r2SCAN+rVV10 gives a shorted capacitor of wurtzite Al0.67Sc0.33N (0001) between Ti-ended TiN(111) electrodes (8 cation planes thick, ordered alloy with zigzag chains of the rarer cation, rock-salt TiN strained to fit the film, abrupt single-domain model, polarized from bottom to top, with one added H atom in the top electrode, one per 55 Å², neutral cell, planes counted from the interface that the polarization points away from) (remark: not checked against measurements; the electrode is strained by up to 5.6%) an out-of-plane polar cation-anion offset in cation plane 7 of 0.53 Å and an out-of-plane polar cation-anion offset in cation plane 8 of 0.56 Å.

r2SCAN+rVV10 predicts that a shorted capacitor of wurtzite Al0.67Sc0.33N (0001) between Ru-ended RuAl(001) electrodes (8 cation planes thick, ordered alloy with zigzag chains of the rarer cation, CsCl-type RuAl strained to fit the film, abrupt single-domain model, polarized from bottom to top, with one N moved from the film's outermost layer into the electrode at the bottom interface, one per 83 Å², neutral cell, planes counted from the interface that the polarization points away from) (remark: not checked against measurements; the electrode is strained by up to 5.5%) has an out-of-plane polar cation-anion offset in cation plane 7 of 0.47 Å and an out-of-plane polar cation-anion offset in cation plane 8 of 0.48 Å.

r2SCAN+rVV10 gives the Pt(111)/w-Al$_{0.67}$Sc$_{0.33}$N(0001)/Pt(111) capacitor in short circuit (8 cation planes thick, ordered alloy with zigzag chains of the rarer cation, fcc Pt strained to fit the film, abrupt single-domain model, with Sc in place of all the outermost cations at its top interface, polarized toward the top interface, planes counted from the interface that the polarization points away from) (remark: not checked against measurements) an out-of-plane polar cation-anion offset in cation plane 7 of 0.53 Å and an out-of-plane polar cation-anion offset in cation plane 8 of 0.75 Å.

r2SCAN+rVV10 gives (0001)-oriented wurtzite AlN between short-circuited (110)-oriented RhAl electrodes (8 cation planes thick, CsCl-type RhAl strained to fit the film, abrupt single-domain model, polarized from bottom to top, with one N moved from the film's outermost layer into the electrode at the bottom interface, one per 83 Å², neutral cell, planes counted from the interface that the polarization points away from) (remark: not checked against measurements; the electrode is strained by up to 6.4%; an electrode reconstructed) an out-of-plane polar cation-anion offset in cation plane 7 of 0.59 Å and an out-of-plane polar cation-anion offset in cation plane 8 of 0.62 Å.